Computed values

compound, symmetry, case, method, remark, result
wurtzite ZnO, P63mc, "Pt on Zn's site, charge +2, spin 1, about C3v symmetry", PBEsol on HSE06 geometries, the ground state is unsure, total spin-up minus spin-down population of the O atoms 0.94 electrons; total spin-up minus spin-down population of the Pt atoms 0.94 electrons; total spin-up minus spin-down population of the Zn atoms 0.12 electrons
alpha-quartz SiO2, P3221, "interstitial O next to interstitial O, charge +1, spin 1/2, about C2 symmetry", HSE06, -, total spin-up minus spin-down population of the O atoms 1.00 electrons; total spin-up minus spin-down population of the Si atoms 0.00 electrons
rutile SnO2, P42/mnm, "vacancy of Sn, charge -1, spin 1/2, about C1 symmetry", PBEsol on HSE06 geometries, the state is in doubt, total spin-up minus spin-down population of the O atoms 1.00 electrons; total spin-up minus spin-down population of the Sn atoms -0.01 electrons
m-O2Zr, -, "silicon replacing zirconium, charge state -1, total spin 1/2, approximate point group C1", r²SCAN on HSE06 geometries, -, total spin-up minus spin-down population of the O atoms 0.33 electrons; total spin-up minus spin-down population of the Si atoms 0.61 electrons; total spin-up minus spin-down population of the Zr atoms 0.06 electrons